Computed values

1. Zr₃Ti₃SiAs₂ (P31m), bismuth atom occupying an arsenic lattice site, site fraction 1/6: PBEsol energy of substitution 2.38 eV
2. Ti₂Al (I4/mmm), lead atom occupying an aluminum lattice site, site fraction 1/9: r2SCAN-L (remark: doubtful: it includes the strain energy of another functional's geometry) energy of substitution 1.15 eV
3. 2Ha-TaSe₂, niobium atom occupying a tantalum lattice site, site fraction 1/8: r²SCAN (remark: doubtful: it includes the strain energy of another functional's geometry) energy of substitution -0.29 eV
4. TiTa₆W (Pm3̄), zirconium atom occupying a tungsten lattice site, site fraction 1/4: HSE06 energy of substitution 0.58 eV
5. Ga₄As₃Sb (Cm), selenium atom occupying an antimony lattice site (site 2 of 2), site fraction 1/6: r2SCAN+D3(BJ)-ATM energy of substitution -0.22 eV
6. zinc-blende InSb (F-43m), Hg substituting for In, 1 in 16: vdW-DF-C09 energy of substitution 0.63 eV
7. Pd₃In₇ (Im3̄m), gold atom occupying a palladium lattice site, site fraction 1/12: PBEsol (remark: doubtful) energy of substitution 0.71 eV
8. CaLaAuSn (F-43m), Sb substituting for Sn, 1 in 8: PBEsol (remark: doubtful) energy of substitution -0.67 eV
9. α-cristobalite GeO2 (P41212), W substituting for Ge, 1 in 8: TPSS (remark: doubtful: it includes the strain energy of another functional's geometry) energy of substitution 1.71 eV
10. MnGa₂S₃Te (P1), zinc atom occupying a gallium lattice site (site 1 of 2), site fraction 1/10: PBEsol energy of substitution 0.55 eV
11. G-phase MnAl₁₂, bismuth atom occupying a manganese lattice site, site fraction 1/4: OFR2 (remark: doubtful: it includes the strain energy of another functional's geometry) energy of substitution 5.18 eV
12. stannite Cu2ZnSiTe4 (I-42m), Sb substituting for Cu, 1 in 8: PBEsol energy of substitution 2.77 eV
13. Hf₅Te₄ (I4/m), barium atom occupying a hafnium lattice site (12-fold site), site fraction 1/15: r²SCAN energy of substitution 3.17 eV
14. MgLa₂Pd₃As₄ (P4̄m2), cadmium atom occupying a magnesium lattice site, site fraction 1/4: r2SCAN+SOC (remark: doubtful: it includes the strain energy of another functional's geometry) energy of substitution 0.99 eV
15. MgTiGa₂ (P4/mmm), cadmium atom occupying a magnesium lattice site, site fraction 1/8: HSE06 energy of substitution 0.40 eV
16. Nb₆MoRu (I4/mmm), iridium atom occupying a ruthenium lattice site, site fraction 1/4: PBEsol energy of substitution -0.54 eV
17. NiHgF₆ (R3̄), cadmium atom occupying a mercury lattice site, site fraction 1/4: r²SCAN (remark: doubtful) energy of substitution -2.60 eV
18. D024 TiPd3 (P63/mmc), Na substituting for Ti (site 2 of 2), 1 in 12: HSE06 energy of substitution 1.39 eV
19. CaCu₂Zn₂ (I4/mmm), gallium atom occupying a zinc lattice site, site fraction 1/10: WC (remark: doubtful: it includes the strain energy of another functional's geometry) energy of substitution -0.38 eV
20. PtTe (R3̄m), chromium atom occupying a platinum lattice site, site fraction 1/14: PET-OMat-S (machine-learned potential) (remark: doubtful: it includes the strain energy of another functional's geometry) energy of substitution 1.09 eV
21. Ba₃RhC₃N₃ (P6₃/m), boron atom occupying a carbon lattice site, site fraction 1/12: r²SCAN energy of substitution -0.30 eV
22. wolframite-type GaTaO₄ (P2/c), rhodium atom occupying a gallium lattice site, site fraction 1/4: PBEsol energy of substitution 3.13 eV
23. BaLa₂O₄ (Fd3̄m), yttrium atom occupying a lanthanum lattice site, site fraction 1/8: vdW-DF3-opt1 (remark: doubtful: it includes the strain energy of another functional's geometry) energy of substitution -0.50 eV
24. SrPt3 (C2/m), Ag substituting for Pt (site 2 of 3), 1 in 27: SevenNet-0 (machine-learned potential) energy of substitution 0.08 eV